{"compound": "L10 NiFe", "space_group": "P4/mmm", "system": "antimony atom occupying an iron lattice site (Sb(Fe)), substitution level 1/16", "method": "PBEsol", "density of states within about 0.4 eV of the Fermi energy [states/eV per atom]": 0.797, "DOS spin polarization near EF [%]": -32.08, "net magnetic moment of the simulation cell (spin only) [μB]": 47.3, "max. atomic spin moment ms [μB]": 2.649}
{"compound": "NbNiCuAl", "space_group": "F-43m", "system": "(110) surface, 10.6 Å film", "method": "HSE12", "calculated VBM–CBM gap [eV]": 0.00}
{"compound": "Ac1 Se2 Tl1(11-20)", "space_group": "R-3m", "system": "9.0 Å thick layer", "method": "r2SCAN", "calculated direct band gap [eV]": 2.245}
{"compound": "Au3 In5 Sn1(100)", "space_group": "Imm2", "system": "9.2 Å thick layer", "method": "r2SCAN+SOC", "remark": "doubtful: it includes the strain energy of another functional's geometry", "surface formation energy [J/m^2]": 0.67}
{"compound": "Ag5 Mg1 Y2", "space_group": "I4/mmm", "system": "neutral silver-site vacancy (V(Ag)) (next to 8 Ag, 2 Mg and 4 Y), 32-atom supercell", "method": "HISS", "density of states within about 0.4 eV of the Fermi energy [states/eV per atom]": 0.424}
{"compound": "As1 Be2 P1 Sr1(100)", "space_group": "I4mm", "system": "7.4 Å thick layer", "method": "HSE06", "remark": "doubtful: the cells may differ in a second way, such as a distortion that only some of them made, so their differences needn't come from the stated change", "ionisation energy [eV]": 4.77}
{"compound": "HfSSe", "system": "neutral Se-on-Hf antisite (next to 2 S and 4 Se) in a sheet, 36-atom cell", "method": "EV93", "electron affinity (EA) [eV]": 4.44}
{"compound": "C6 Mo3 Si2 Ti1", "space_group": "P3m1", "method": "GAM", "density of states within about 0.4 eV of the Fermi energy [states/eV per atom]": 0.455}
{"compound": "Ba1 Ir1 O6 Rh1", "space_group": "P312", "method": "TM", "density of states within about 0.4 eV of the Fermi energy [states/eV per atom]": 0.583}
{"compound": "KLaSiSe4", "space_group": "P21", "system": "neutral Se vacancy (site 2 of 4), 28-atom cell", "method": "r2SCAN+D3(BJ)", "calculated widest band gap in the vicinity of the Fermi level [eV]": 2.089, "calculated gap between the highest occupied and lowest unoccupied levels [eV]": 2.089}
{"compound": "Ag2 K1 O4 V1(100)", "space_group": "I-42m", "system": "8.7 Å thick layer", "method": "PET-MAD-S 1.6+D3(BJ) (machine-learned potential)", "surface formation energy [J/m^2]": 0.54}
{"compound": "Fe3 Nb1", "space_group": "Pm-3m", "method": "OFR2", "density of states within about 0.4 eV of the Fermi energy [states/eV per atom]": 0.975, "DOS spin polarization near EF [%]": -30.78, "max. atomic spin moment ms [μB]": 1.123}
{"compound": "ordered In0.2Al0.8Sb(100)", "space_group": "I-4", "system": "9.8 Å thick layer", "method": "PBEsol", "calculated VBM–CBM gap [eV]": 0.55}
{"compound": "Ga1 Li1 Pt1 Zr1(110)", "space_group": "F-43m", "system": "6.7 Å thick layer", "method": "HSE06", "work function Φ [eV]": 3.41}
{"compound": "ordered Cd0.2Hg0.4Zn0.4Se(100)", "space_group": "I-4m2", "system": "6.3 Å thick layer", "method": "HSE06", "calculated VBM–CBM gap [eV]": 1.86}
{"compound": "Zn16CS15", "space_group": "P3m1", "method": "r2SCAN", "remark": "doubtful: the moment doesn't fit the electron count, so bands are partly filled on this k-mesh", "max. atomic spin moment ms [μB]": 0.736}
{"compound": "Rh5 Sn1(010)", "space_group": "Cmmm", "system": "11.6 Å thick layer", "method": "LDA", "remark": "doubtful: it includes the strain energy of another functional's geometry", "surface formation energy [J/m^2]": 3.18}
{"compound": "Ca2Mn2O2SSe", "space_group": "P1", "system": "Cu substituting for Mn (9-fold site), 1 in 8", "method": "PBEsol", "remark": "doubtful: it relaxed to a cell whose proportions differ from the given one's by over 8%", "net magnetic moment of the simulation cell (spin only) [μB]": 4, "max. atomic spin moment ms [μB]": 3.511}
{"compound": "Ag1 Ce1 Si2(001)", "space_group": "Cmcm", "system": "8.3 Å thick layer", "method": "r2SCAN", "remark": "doubtful: it includes the strain energy of another functional's geometry", "surface formation energy [J/m^2]": 1.30}
{"compound": "Au1 In4 Mg4 Pd3 Zr4", "space_group": "P-43m", "method": "PBEsol", "cell volume per atom [A^3/atom]": 19.1}
{"compound": "Al4 Cu1 Pd1 Sc2", "space_group": "Amm2", "system": "niobium atom occupying a scandium lattice site (Nb(Sc)) (next to 10 Al and 3 Cu), substitution level 1/8", "method": "HSE06", "substitutional energy [eV]": 1.33}
{"compound": "LaScTl2Se4", "space_group": "P2/m", "system": "Hf substituting for Sc, 1 in 4", "method": "HSE06", "substitutional energy [eV]": 1.85}
{"compound": "Hf1 S6 Sn1 Ti1", "space_group": "R3", "system": "2D slab, 2 ML", "method": "MS1", "remark": "doubtful: the cells may differ in a second way, such as a distortion that only some of them made, so their differences needn't come from the stated change", "ionisation energy [eV]": 6.80}
{"compound": "Ge1 La8 P3 Te4", "space_group": "R-3m", "system": "bromine atom occupying a tellurium lattice site (Br(Te)) (site 1 of 2), substitution level 1/8", "method": "r2SCAN", "substitutional energy [eV]": 0.06}
{"compound": "Al1 Hf2 Ni2 Sb1(010)", "space_group": "I-42d", "system": "10.5 Å thick layer", "method": "PBEsol", "surface formation energy [J/m^2]": 2.12}
{"compound": "Mn1 O6 Ra1 Te1", "space_group": "P312", "system": "neutral oxygen-site vacancy (V(O)), 27-atom cell, chemical potentials of the pure elements", "method": "r2SCAN", "defect formation energy [eV]": 3.19}
{"compound": "Nb3 Ti4", "space_group": "P2_1/m", "system": "neutral niobium-site vacancy (V(Nb)) (site 1 of 3), 28-atom supercell", "method": "HSEsol", "density of states within about 0.4 eV of the Fermi energy [states/eV per atom]": 1.012}
{"compound": "Ca2 Pt3 Si4 Ta1", "space_group": "P-4m2", "system": "neutral tantalum-site vacancy (V(Ta)), 40-atom supercell", "method": "vdW-DF-cx", "density of states within about 0.4 eV of the Fermi energy [states/eV per atom]": 0.446}
{"compound": "Cu5 Mg1 O8", "space_group": "I-4m2", "system": "silver atom occupying a copper lattice site (Ag(Cu)) (4-fold site), substitution level 1/10", "method": "r2SCAN", "remark": "not the ground state; doubtful: this method may have relaxed the cell to another structure than the given one", "substitutional energy [eV]": 1.62}
{"compound": "ordered In0.25Ga0.75Se", "system": "silicon atom occupying a gallium lattice site (Si(Ga)) (site 1 of 3) in a sheet, with 8.33% silicon", "method": "LDA", "remark": "doubtful", "work function Φ [eV]": 4.15}
{"compound": "As1 Ti1 V1(100)", "space_group": "P4/nmm", "system": "10.6 Å thick layer", "method": "MS0", "work function Φ [eV]": 3.89}
{"compound": "Br4 Mo1", "space_group": "C2/m", "method": "HSE12s", "max. atomic spin moment ms [μB]": 1.067}